crystal & symmetry & case & theory & result \\
\hline
Rb$_2$MgClBr$_3$(100) surface & Immm, No. 71 & t$_{film}$ = 10.0 Å & PET-OMAD-S (machine-learned potential) & surface energy 0.18 J/m2 \\
ZrCuGaGe & P4/nmm & - & r2SCAN & unit-cell parameter a 3.827 Å; cell parameter along the c axis 9.032 Å \\
Ti$_2$Ni$_2$Zn$_3$ & R-3m, No. 166 & Co-on-Ni substitution, 1 out of 8 & r2SCAN & substitutional energy 0.31 eV \\
Y$_3$Rh$_2$AuIn$_3$ & P-62m, No. 189 & Cd-on-In substitution, 16.7% Cd-doped & r2SCAN & volumetric strain based on volume per atom -0.165 % \\